Simulation summary

| Crystal | System | Method | Result |
|---|---|---|---|
| second intermediate species formed as HF splits the titanium–oxygen bond of TiF₃-OTi(OH)₃ (a cluster mimicking TiO₂) in aqueous solution | 3 further explicit waters, etchant at 1 mol/L, a path on which the metal first binds the new group; at this point: with the bond whole and a new group other than water on the metal | ωB97M-V/SMD//B3LYP-D4 | Ti-O Wiberg bond order (bond to the leaving group) 0.47; intrinsic atomic orbital charge on the central Ti 1.66 e; intrinsic atomic orbital charge on the leaving O -0.80 e |
| first intermediate in the aqueous cleavage of the Ti-O bond of Ti(OH)3-OTi(OH)3 (a cluster model of TiO2) by two HF | 3 further explicit waters, etchant at 1 mol/L, its parts already together, a path on which the metal first binds the new group; at this point: with the bond whole and a new group other than water on the metal | ωB97M-V/SMD//B3LYP-D4 | Ti-O Wiberg bond order (bond to the leaving group) 0.65; Ti-F Wiberg bond order (new bond) 0.64 |
| the first intermediate in the aqueous cleavage of the Ti-O bond of Ti(OH)F2-OTi(OH)3 (a cluster model of TiO2) by H3PO4 | 3 further explicit waters, etchant at 1 mol/L, a path on which the metal first binds the new group; at this point: with the bond whole and a new group other than water on the metal | ωB97M-V/SMD//B3LYP-D4 | Ti-O Wiberg bond order (bond to the leaving group) 1.12; intrinsic atomic orbital charge on the central Ti 1.55 e; intrinsic atomic orbital charge on the leaving O -0.66 e |
| second intermediate in the aqueous cleavage of the Ti-O bond of Ti(OH)F₂-OTi(OH)₃ (a cluster model of TiO₂) by H₂O₂ (keeping its O-O bond) | 3 further explicit waters, etchant at 1 mol/L, a path on which the metal first binds the new group; at this point: with the bond whole and a new group other than water on the metal | ωB97M-V/SMD//B3LYP-D4 | Ti-O Wiberg bond order (bond to the leaving group) 0.76; intrinsic atomic orbital charge on the central Ti 1.52 e; intrinsic atomic orbital charge on the leaving O -0.72 e |
| intermediate formed during Ti–O scission of the TiO₂ model cluster Ti(OH)₃-OTi(OH)₃ by aqueous HCl | 3 further explicit waters, etchant at 1 mol/L, its parts already together, a path on which the metal first binds the new group; at this point: with the bond whole and a new group other than water on the metal | ωB97M-V/SMD//B3LYP-D4 | Ti-O Wiberg bond order (bond to the leaving group) 0.64; intrinsic atomic orbital charge on the central Ti 1.32 e; intrinsic atomic orbital charge on the leaving O -0.71 e; Ti-Cl Wiberg bond order (new bond) 0.58 |